the reaction CHCHC(O)CHCHC* + O* → CCHCHC(O)CHC* + OH* on Mo(110) by harmonic transition-state theory on optB88-vdW//rev-vdW-DF2 (remark: the same calculation in rev-vdW-DF2 missed its lab check on barriers) → log10 of the forward rate coefficient in s⁻¹ per surface site at 200 °C, for unit coverages of the reactants -3.3, log10 of the forward rate coefficient in s⁻¹ per surface site at 300 °C, for unit coverages of the reactants -0.5, log10 of the forward rate coefficient in s⁻¹ per surface site at 400 °C, for unit coverages of the reactants 1.5, log10 of the reverse rate coefficient in s⁻¹ per surface site at 300 °C, for unit coverages of the reacting species 7.5
step with initial state cyclo[CH(O)CHCHCHCH]* and final state CHCHCHCHCHO* on Ru (0001) by harmonic transition-state theory on RPBE//rev-vdW-DF2 → base-10 logarithm of the forward reaction rate constant in s⁻¹ at 200 °C 5.3, base-10 logarithm of the forward reaction rate constant in s⁻¹ at 300 °C 6.7, base-10 logarithm of the forward reaction rate constant in s⁻¹ at 400 °C 7.7, common logarithm of the rate constant of the back reaction in s⁻¹ at 300 °C 2.0